- free-standing (010) slab of antipolar orthorhombic (Pbca) Hf₀.₅Zr₀.₅O₂ with 5 cation layers, indexed on a 10.0 × 5.2 × 5.1 Å cell, Hf and Zr in alternate planes, bare: r2SCAN+rVV10 (remark: not checked against measurements; it may have no barrier to the lower form; only metastable) E_surf (mean of both faces) 2.08 J/m2, ΔE_tot w.r.t. the bulk P21/c phase 681.8 meV per cation, energy relative to the most stable structure found for this film 53 meV per cation, abs(E_vac(top face) − E_vac(bottom face)) 0.88 eV
- amorphous In-Ga-Zn oxide (In:Ga:Zn = 4:1:1), O atom (neighbours In at 2.17 Å (which has 6 O), In at 2.19 Å (6 O), In at 2.35 Å (6 O), In at 2.40 Å (5 O); 3.86 Å from the defect) at an O vacancy (charge 0; the missing O was bonded to 4 In; nearest metals In at 1.8 Å, In at 2.0 Å, In at 2.4 Å, In at 2.7 Å and In at 3.6 Å): LAK with a full core hole on r2SCAN geometries (remark: such values missed their lab check; a learned potential made the glass; it may ionize in a larger cell) O K-edge onset energy relative to that of the same atom in the defect-free cell 0.03 eV, defect-induced shift of the same atom's O K-edge absorption centroid -0.27 eV
- Ge(111) terminated with 1 ML Cl (one per top Ge atom) and carrying an extra 9.6 Cl/nm², reaction HCl(g) → Cl(surface) + 1/2 H2(g), 1.25 nm² cell: r2SCAN+rVV10 (remark: this method missed its lab check on metals; a rebuilt layer, which a real surface needn't reach) mean differential reaction energy over the range from zero to this coverage -0.23 eV
- rhombohedral LAO, Hf(Al)–Sr(La), in its lowest form at each charge: DFT-HSE06 (remark: rough, as the host's stress is far from linear; the supercell may bias an open shell's anisotropy; not checked against measurements) formation energy shift per percent of tensile biaxial (001) strain, q = +1, at EF = EV -334 meV/%, strain derivative of the defect formation energy for uniaxial stress along [100] (tensile strain positive), charge state +1, EF at the VBM, minimum over defect orientations -110 meV/%, max ∂E_form/∂ε for [100] uniaxial stress, tension positive, maximum taken over orientations, charge state q = +1, εF = VBM -45 meV/%
- pristine Cu(111), C atom (bonded to 3 H and N; one of 4 alike) of intact adsorbed W(NtBu)2(NMe2)2, coverage 0.67 per nm²: RPBE ΔSCF on r2SCAN+rVV10 geometries (remark: not checked against measurements) core-level C 1s binding-energy shift (relative to C bonded to 3 H and N in gaseous W(NtBu)2(NMe2)2, after adding the adsorbate-free surface's work function) -0.70 eV
- reaction Rh(cod)(Cp)* → Rh(cyclo[CCH2CH2CHCHCH2CH2CH])(Cp)* + H* on Rh(211) precovered with 7.9 NH per nm², 1.78 nm² cell, cod: 1,5-cyclooctadiene: harmonic transition-state theory on rev-vdW-DF2 (remark: this method missed its lab check on clean surfaces' barriers; may be too fast, as any rise to the separated fragments isn't counted) log10 of the forward rate constant in s⁻¹ at 200 °C -0.7, log10 of the forward rate constant in s⁻¹ at 300 °C 1.6, log10 of the forward rate constant in s⁻¹ at 400 °C 3.2, log10 of the probability of reaction per impinging gas molecule at 300 °C, provided the layer does not block it -7.9
- F + Al(CH₃)₃ → HF + Al(CH₂)(CH₃)₂ (abstraction, gas phase): PW6B95-D3(BJ) on a saddle from the learned potential OrbMol-v2 (remark: not checked against measurements; DFT didn't confirm this saddle) saddle-point electronic energy relative to the reactant asymptote on the doublet potential energy surface -179.0 kJ/mol
- amorphous Ga₂O₃ (a-Ga₂O₃), O atom (bonded to 3 Ga; 3.71 Å from the defect) at an O vacancy (charge 0; the missing O was bonded to 3 Ga; nearest metals Ga at 1.4 Å, Ga at 1.7 Å, Ga at 2.5 Å, Ga at 3.3 Å and Ga at 3.4 Å): HSE06 on r2SCAN geometries (remark: such values missed their lab check; a learned potential made the glass) ¹⁷O quadrupole coupling C_Q (eQV_zz/h) 5.64 MHz
- Ru growth on Ru(10-15) by thermal ALD, half-cycle A: Ru(chd)(CO)₃, half-cycle B: HCOOH, doses: 10 Pa for 2 s then 100 Pa for 10 s, with 5 s purges, chd: 1,3-cyclohexadiene: a mean-field microkinetic model on r2SCAN+rVV10//rev-vdW-DF2 (worse than guessing on published processes) (remark: this model missed its lab check; every site acts as a step edge in the model; the precursor already loosens a ligand as it lands; the model has no sink for the precursor's carbon, so any that stays limits growth; unlimited, CVD-like growth from an endless supply of gas, with solid C favoured) net per-cycle Ru growth at 200 °C 0.28 atoms/nm², net per-cycle Ru growth at 300 °C 1400 atoms/nm², net per-cycle Ru growth at 400 °C 35000 atoms/nm²
- gas-phase reaction Hf(N(CH3)2)3Cp + SiH(NH2)3 → HfH(N(CH3)2)3 + Si(NH2)3(cyclo[CHCHCHCHCH]), second reactant: a molecular model of a hydride on nitride; surface modeled: silicon nitride: transition-state theory with Eckart tunneling on ωB97M-V//ωB97X-D3(BJ) (remark: not checked against measurements; another of the model's groups binds in the highest saddle, which may lie too low) log10 of the fraction of collisions leading to reaction at 100 °C (high-pressure limit) -25.9, log10 of the fraction of collisions leading to reaction at 200 °C (high-pressure limit) -22.1, log10 of the fraction of collisions leading to reaction at 300 °C (high-pressure limit) -19.6, log10 of the fraction of collisions leading to reaction at 400 °C (high-pressure limit) -17.8
- amorphous indium-gallium oxide (1:1 In:Ga), In atom (bonded to 5 O; 3.10 Å from the defect) at interstitial H (charge +1; as a hydroxyl; nearest metals Ga at 2.5 Å, In at 2.7 Å, In at 2.7 Å, Ga at 2.8 Å and In at 3.1 Å): HSE06 on r2SCAN geometries (remark: such values missed their lab check, which had only other elements; a learned potential made the glass; the sign means little, as η is near 1) ¹¹⁵In quadrupolar coupling constant C_Q 279 MHz
- reaction Al(C2H5)2(dmap)* → Al(C2H5)2* + dmap* on Al-terminated θ-CuAl2(001), dmap: 1-dimethylamino-2-propoxide: harmonic transition-state theory on rev-vdW-DF2 (remark: this method missed its lab check on barriers; no saddle, and the path may rise further) log10 of the forward rate constant in s⁻¹ at 200 °C 7.1, log10 of the forward rate constant in s⁻¹ at 300 °C 8.2, log10 of the forward rate constant in s⁻¹ at 400 °C 9.1, log10 of the reverse rate coefficient in s⁻¹ per surface site at 300 °C, for unit coverages of the reacting species 9.6, base-10 logarithm of the reactive sticking coefficient at 300 °C 0.0
- OH⁻-induced Si–Si cleavage of SiH₂(SiH₃)-SiH₃ in water (cluster model for Si), 2 further explicit waters, etchant at 1 mol/L, associative path: ωB97M-V/C-PCM//B3LYP-D4 (remark: this method missed its lab check) Gibbs free energy of activation ΔG‡ at 25 °C for the greatest climb from the reactants or any previously reached minimum 37.8 kJ/mol, log₁₀(k_TST/s⁻¹) per bond (25 °C, [etchant] = 1 M) 6.2
- bare MgO(100), one impact of a neutral 25 eV Ar atom, incident along the normal, on a line that passes 1.09 Å from O at the top and 1.11 Å from Mg at the top, slab at 0 K: r2SCAN molecular dynamics (remark: the total energy wasn't well conserved; one trajectory, not a mean) residual kinetic energy of the retained atoms when the run ends at 249 fs 6.43 eV, ΔPE at the last time step (249 fs) 7.56 eV, final energy loss to the surrounding solid through damping after 249 fs 4.88 eV
- lone Co adatom on the H-terminated diamond(111) surface, one H per top-layer C atom: r2SCAN+rVV10 (remark: it has partly or wholly broken a bond of the surface) adatom–H bond length (shortest) at the most stable site 1.49 Å, adatom height at the lowest-energy site, relative to the outermost atom of the clean surface 0.68 Å, Bader charge in the ground-state adsorption site 0.51 e, magnitude of the Hirshfeld atomic spin population N↑ − N↓ of the adatom at the minimum-energy site 1.21 Bohr magnetons
- aluminum nitride, C(Al), net spin 1 μB at charge +2 and 0 μB at charge +1: DFT-HSE06 (remark: such energies were too low in their lab check) vertical emission energy for radiative capture of an electron by the defect in charge state +2 3.85 eV, vertical photoionisation energy for hole release from charge state +2 1.74 eV
- IGZO [P2/m], Li(Zn)–Li(Zn), with its cations ordered, net spin 1 μB at charge -1 and 0 μB at charge -2: r2SCAN + one-dimensional multiphonon theory with HSE06 coupling (remark: the pair isn't bound at some charges; the carrier changes its orbital on the way; from an extrapolated curve; other routes probably dominate; such values missed their lab check badly, and real capture can be far faster) σp(T = 300 K) for direct multiphonon capture of a hole at a defect of charge -2 1.4e-17 cm²
- association complex formed by InH₂(CH₃) and AlH₃ in the gas phase before they exchange ligands to yield InH₃ and AlH₂(CH₃), singlet: r2SCAN-D4//ωB97X-D3(BJ) (remark: not checked against measurements) enthalpy at 298 K with respect to the infinitely separated reactants -130.7 kJ/mol
- transition state of the gas-phase abstraction Cu(hfac)(cod) + H → Cu(cyclo[CH2CH2CHCHCH2CHCHCH])(hfac) + H2, doublet path; cod: 1,5-cyclooctadiene, hfac: hexafluoroacetylacetonate: ωB97X-D3(BJ) imaginary frequency magnitude 1434 cm^-1, net charge of the first reactant fragment from Hirshfeld population analysis 0.02 e, total spin population on the atoms of the first reactant 0.49
- Y dopant on the Hf site at the 180° (010) domain wall in orthorhombic Pca2_1 HfO₂, with the tetragonal pattern kept and the polar layers in register, at -2% biaxial strain across the polar axis, charge -1, defect at (0, 0, 0) of the non-polar parent's cell, one defect per 52 Å² of wall: r2SCAN+rVV10 min. Y bond length (most stable DW site) 2.18 Å, q_Bader(Y) at the most stable domain-wall site 2.25 e, min. Y bond length (preferred domain) 2.13 Å, Bader atomic charge of Y in the domain where it is most stable 2.24 e
- interstitially incorporated Ir in amorphous Zr₂Al₂O₇, charge 0, mean over cells' lowest sites: DD-PBE0 on r2SCAN geometries (remark: not checked against measurements; a learned potential made the glass) solution energy relative to a free Ir atom -2.37 eV
- MgZnSe2 [P-4m2], Rh on Zn's site, an ordered alloy: DFT-HSE06 zero-phonon line (ZPL) for hole capture at q = -1 2.17 eV, Franck–Condon relaxation energy on hole trapping by the -1 charge state 0.45 eV, average vibrational quantum for hole capture by a center of charge -1 22 meV, lower bound on the Huang–Rhys factor S for hole capture in charge state -1 20.9, classical barrier height Eb for nonradiative h⁺ capture at q = -1 1.63 eV, emission peak energy for radiative hole capture in charge state -1 1.72 eV
- otherwise H-covered 4H-SiC(000-1), reaction SiF4(g) → SiF3* + F* (dissociative adsorption) at two neighbouring top atoms (bare C and bare C), 0.98 nm² cell: r2SCAN+rVV10 (remark: its electronic state is in doubt) d(Si–C) at the TS (bond formed) 2.47 Å, d(F–C) at the TS (bond formed) 2.92 Å, R(Si-F) in the transition-state geometry, bond broken 1.59 Å, lower bound on the size of the imaginary frequency along the reaction coordinate at the TS 426 cm^-1
- gallium arsenide, S(As)–Si(As), charge 0, atom: S with 4 Ga at 2.46 to 2.54 Å, part of the defect: DFT-r2SCAN net Bader charge on S in the ground state -0.87 e
- gas-phase protolysis Rh(acac)(cod) + CH3CH(CH3)OH → Rh(CH3CH(CH3)O)(cod) + Hacac, Hacac: acetylacetone (enol), acac: acetylacetonate, cod: 1,5-cyclooctadiene: collision-limit rate theory on PBE0-D3(BJ)//ωB97X-D3(BJ) (remark: the same calculation in ωB97M-V missed its lab check on rates; no saddle was found, and the real rate may be far lower) common logarithm of an upper bound on the second-order rate coefficient in cm³ molecule⁻¹ s⁻¹ at 100 °C in the infinite-pressure limit -25.4, common logarithm of an upper bound on the second-order rate coefficient in cm³ molecule⁻¹ s⁻¹ at 200 °C in the infinite-pressure limit -21.9, common logarithm of an upper bound on the second-order rate coefficient in cm³ molecule⁻¹ s⁻¹ at 300 °C in the infinite-pressure limit -19.7, common logarithm of an upper bound on the second-order rate coefficient in cm³ molecule⁻¹ s⁻¹ at 400 °C in the infinite-pressure limit -18.0
- amorphous indium-gallium oxide (3:1 In:Ga), Ga atom (bonded to 4 O; 3.56 Å from the defect) at interstitial H (charge -1; as a hydroxyl; nearest metals In at 2.6 Å, In at 2.6 Å, In at 2.7 Å, In at 2.7 Å and In at 3.1 Å): DFT-r2SCAN (remark: not checked against measurements; a learned potential made the glass; metals trap two of the electrons, and in HSE06 such forms are almost never as stable as charge +1; includes a lasting rearrangement of the glass; without the cell's charged background, about 0.2 eV higher per unit of positive charge; with the core hole its sign may differ) Ga 1s binding energy shift without final-state effects, relative to the Ga average in the defect-free film 0.36 eV, initial-state contribution to the Ga 1s binding energy shift, referenced to the same atom with no defect present 0.19 eV
- amorphous InGaZnO_x (In/Ga/Zn molar ratio 1/3/6), O atom (bonded to 2 Ga and 1 Zn at 1.82 to 2.10 Å), defect-free, quenched sample 5: DFT-r2SCAN (remark: such values missed their lab check; a learned potential made the glass) ¹⁷O quadrupole coupling C_Q (eQV_zz/h) 6.15 MHz, EFG tensor asymmetry 0.19
- Cl-covered CoSi₂(111), Si-Co-Si trilayer terminated (0.9 Cl per nm², starting from the bare surface), 1.10 nm² cell: r2SCAN+rVV10 initial mean Bader charge of surface Co later bonded to 1 added Cl -1.02 e, q_Co from Bader analysis, averaged over surface Co with 1 bonded added Cl, after modification -0.69 e, mean Co–Si back-bond length before modification, for back bonds that stay intact, surface Co bonded to 1 of the added Cl 2.287 Å, dbb(Co–Si), mean over intact back bonds, after modification, surface Co bonded to 1 added Cl 2.339 Å
- the reaction Al(dmap)Cl2* → Al(dmap)Cl* + Cl* on Al-terminated NiAl(100), dmap: 1-dimethylamino-2-propoxide: harmonic transition-state theory on r2SCAN+rVV10//rev-vdW-DF2 (remark: the same calculation in rev-vdW-DF2 missed its lab check on barriers) log10 of the forward rate constant in s⁻¹ at 200 °C 11.7, log10 of the forward rate constant in s⁻¹ at 300 °C 11.8, log10 of the forward rate constant in s⁻¹ at 400 °C 11.9, log10 of the reverse rate coefficient in s⁻¹ per surface site at 300 °C, for unit coverages of the reacting species 10.3, base-10 logarithm of the reactive sticking coefficient at 300 °C 0.0
- SiF₄* scission to SiF₃* + F* on Si-terminated Mo₃Si (110) precovered by 14.8 F nm⁻², 1.35 nm² cell: harmonic transition-state theory on optB88-vdW//rev-vdW-DF2 (remark: the same calculation in rev-vdW-DF2 missed its lab check on clean surfaces' barriers; the layer has a lower arrangement that the search missed; the barrier may be too high, as the path starts above the reactants' lowest state; the surface itself rearranges; counts from the reactant's rearranged layer; the top may be too high, as its layer is in a higher form than the reactant's; may include a further rebuilding of the surface) log10 of the probability of reaction per impinging gas molecule at 300 °C, provided the layer does not block it -23.6
- unsupported (110) thin film of fluorite-structured CeO₂ (Fm-3m) with 8 cation layers, with 2 NH3 taken up on each face per 42 Å² cell: r2SCAN+rVV10 (remark: not checked against measurements; sensitive to the arrangement of H; the k-mesh can miss a band edge) ionisation energy I (mean of top and bottom faces) 4.20 eV, electron affinity χ (two-surface average) 2.26 eV, calculated band gap (counting any surface states) 1.93 eV
- Cu substituting for Si at the (114)[1-10] symmetric tilt grain boundary in C11b MoSi2, substituting on the most compressed Si site, one solute atom per 0.81 nm²: DFT-r2SCAN (remark: not checked against measurements) energy of the segregated solute minus that of the solute on a substitutional site in bulk MoSi₂ -0.37 eV